DFT results

orthorhombic RbNaCuF6 (Ima2) | r²SCAN | number of electrons in occupied 4p states per Rb atom: 6.0 | centroid of the occupied Rb 4p PDOS (E_F = 0): -7.02 eV | number of electrons in occupied 3d states per Cu atom: 8.6 | centroid of the occupied Cu 3d PDOS (E_F = 0): -4.47 eV | number of electrons in occupied 2p states per F atom: 5.6 | centroid of the occupied F 2p PDOS (E_F = 0): -2.25 eV
orthorhombic Ag3CrF7 (Cmmm) | r2SCAN+U | shortest Cr–F bond length: 1.90 Å | shortest Ag–F bond length: 2.18 Å
rhombohedral TlBiMg2O6 (R3) | r²SCAN | E_f: -1.73 eV per atom
NaLiInF5 (C2/c) | r²SCAN | density of states effective mass for electrons: 0.66 m_e | effective conduction band density of states (300 K): 1.4e+19 cm^-3 | energy separation between the two lowest conduction bands: 2.38 eV | hole mass: 8.1 m_e | hole density-of-states effective mass: 14 m_e | VB effective density of states at 300 K: 1.4e+21 cm^-3